crystal	symmetry	theory	remark	mixing energy relative to Sr<sub>2</sub>TiNbO<sub>6</sub> and Ba<sub>2</sub>TiNbO<sub>6</sub> in the P4/mmm structure [meV/atom]
BaSrTiNbO6	Pmmm	vdW-DF	doubtful: it includes the strain energy of another functional's geometry	3.323